DFT results

Compound	Symmetry	Case	Functional	Remark	Result	experiment
HfPtTe₄	No. 164	neutral Hf on the Te site (next to 3 Hf), 24-atom supercell, referenced to the pure elements	rVV10	-	E_f 3.76 eV	-
Hg4PoTe3	Pm-3m	-	DFT-PBEsol	-	E_form -0.05 eV per atom	-
La₈CuSn₂	No. 2	-	BEEF-vdW	-	DOS near E_F (about ±0.4 eV) 1.267 states/eV per atom	-
IrTe5	C2/m	(010) surface, 10.2 Å film	DFT (LDA)	-	DOS near E_F (about ±0.2 eV) 0.559 states/eV per atom	-
CrMn₃Te₈	No. 166	two-dimensional crystal, 2 layers thick	DFT (LDA)	-	E_vac − E_F 5.05 eV	-
LaRu₂Sb₂	-	thin (101)-oriented layer, with a thickness of about 8 Å, orientation given in the ordered crystal's own axes	DFT-PBEsol	-	DOS near E_F (about ±0.2 eV) 0.986 states/eV per atom	-
Sn₃Ge₂SiN₈	No. 160	C incorporated on the N sublattice (site 1 of 4), substituted fraction x = 1/32	DFT-PBEsol	-	substitution energy E_sub 3.37 eV	-
GeO₂	No. 62	In incorporated on the Ge sublattice, substituted fraction x = 1/8	vdW-DF2	doubtful: it includes the strain energy of another functional's geometry	substitution energy E_sub 1.73 eV	-
TiMo₄S₈Se₂	-	W incorporated on the Mo sublattice (site 2 of 4) in a sheet, substituted fraction x = 1/8	HSEsol	doubtful	ionization potential (IP) 6.02 eV	-
NaBeP(11-20) slab	No. 194	film 5.5 angstroms in thickness	DFT-r2SCAN	-	calculated lowest direct bandgap 1.972 eV	-
Ru₄Rh₃Ni(11-20) slab	No. 187	film 4.0 angstroms in thickness	r2SCAN+rVV10	-	E_vac − E_F 4.51 eV	-
BaSr₂AlO₄F	No. 140	Cd incorporated on the Sr sublattice, substituted fraction x = 1/8	BLYP	doubtful: it includes the strain energy of another functional's geometry	substitution energy E_sub 4.72 eV	-
CaMgSb₂	-	thin (100)-oriented layer, ~9 Å thick ({100} of the parent tetragonal lattice), outermost Mg replaced by Zn	DFT-HSE06	-	electron affinity (EA) 3.88 eV	-
CoPt₅Ni₆(001) slab	No. 71	film 16.8 angstroms in thickness	PET-OMat-S (machine-learned potential)	-	E_surf 2.03 J/m^2	-
KNaC₂(010) slab	No. 62	film 8.2 angstroms in thickness	DFT-r2SCAN	-	ionization potential (IP) 4.88 eV	-
roquesite (CuInS₂)	-	W incorporated on the In sublattice, substituted fraction x = 1/10	HLE16	-	net spin magnetisation per cell 1 μ_B; largest on-site spin moment 0.956 μ_B	-
ScBiFe₂O₆	No. 146	-	r2SCAN+rVV10	-	DOS near E_F (about ±0.4 eV) 0.034 states/eV per atom; spin polarization ratio near the Fermi energy -45.22 %; largest on-site spin moment 3.881 μ_B	-
BeCu₂I₄	No. 121	neutral I interstitial, 35-atom supercell, referenced to the pure elements	DFT-PBEsol	doubtful	E_f 1.99 eV	-
Na₂HOBr(010) slab	No. 11	film 7.4 angstroms in thickness	r2SCAN+D4	-	electron affinity (EA) 1.63 eV	-
Rh₄Ni₅	No. 139	-	DFT-HSE06	doubtful: it includes the strain energy of another functional's geometry	E_form -0.09 eV per atom	-
orthorhombic ZnGeN₂(010) slab	-	film 9.6 angstroms in thickness	DFT-HSE06	-	calculated band gap E_g 2.90 eV	ZnGeN2 (Pna21): band gap = 3.4 eV (vapor-liquid-solid grown, photoluminescence)
AgCu₃(110) slab	No. 123	film 3.8 angstroms in thickness	DFT-HSE06	-	calculated band gap E_g 0.00 eV	-
TiCu2Al	P4mm	neutral Ti vacancy (site 3 of 3), 48-atom cell, from the pure elements	DFT-r2SCAN	-	E_f 3.18 eV	-
Au₄Ag₅In	-	thin (100)-oriented layer, ~7 Å thick, indexed on the ordered crystal's axes, outermost Ag replaced by Pt	DFT-HSE06	doubtful	DOS near E_F (about ±0.2 eV) 0.211 states/eV per atom	-
YNpSb₂	No. 123	-	DFT-r2SCAN	doubtful	frequency of the lowest Γ-point optical mode (negative values denote imaginary frequencies) 61.34 cm⁻¹	-
YB₂C	No. 55	N incorporated on the B sublattice (next to 1 B and 2 C), substituted fraction x = 1/16	DFT-PBEsol	-	substitution energy E_sub 1.28 eV	-
La₂OS₂(010) slab	No. 36	film 7.6 angstroms in thickness	DFT-PBEsol	-	ionization potential (IP) 4.78 eV	-
Ta2NbMoS8	Pmm2	Br substituting for S (next to 2 Mo and 1 Ta), 1 in 16	TASK	-	DOS near E_F (about ±0.4 eV) 0.380 states/eV per atom	-
ZrAu2Ga	Fm-3m	(110) surface, 7.0 Å film	DFT-PBEsol	-	E_surf 1.31 J/m^2	-
In₄Al₂P₅As	No. 8	-	DFT-r2SCAN	-	a 17.87 Å; b 4.095 Å; lattice parameter c 8.188 Å	-
CaZnSn	No. 216	neutral Zn vacancy, 24-atom simulation cell	DFT-r2SCAN	-	DOS near E_F (about ±0.4 eV) 0.250 states/eV per atom	-
Sc3VRu4	P4/mmm	(110) surface, 10.9 Å film	r2SCAN+SOC	doubtful: it includes the strain energy of another functional's geometry	E_surf 2.13 J/m^2	-